First-principles data

At the DFT (r2SCAN) level, the (101̄4) face of Zr-Ir-Al compound Zr₂IrAl₃ (space group R3̄m, no. 166) shows a surface energy of 2.08 J/m2.

According to DFT (r2SCAN), the (110) face of Mn-Fe-Al compound Mn₃FeAl₄ (space group P4/mmm, no. 123) has a surface energy of 1.74 J/m2.

At the r²SCAN+rVV10 level, the (203̄) face of β-BiI shows a surface energy of 0.18 J/m2.

According to r²SCAN+rVV10, the (10-1) surface of Sn5Se6 (space group C2/m) has a surface energy of 0.33 J/m2.

According to DFT (r2SCAN), the (101̄1) face of Sc-Ni-Zn compound Sc₃Ni₂Zn₃ (space group P6̄2m, no. 189) (without spin polarization) has a surface energy of 1.48 J/m2.

According to DFT (r2SCAN), the (0001) face of Y-Fe-Rh compound Y₂FeRh₃ (space group P6₃/mmc, no. 194) has a surface energy of 1.90 J/m2.

At the r²SCAN+rVV10 level, the (101̄0) face of barium tin fluoride (BaSnF₆) (space group R3̄m, no. 166) shows a surface energy of 0.47 J/m2.

At the r²SCAN+rVV10 level, the (101) face of gallium bismuth antimonide (Ga₂BiSb) (space group I4̄2d, no. 122) shows a surface energy of 0.70 J/m2.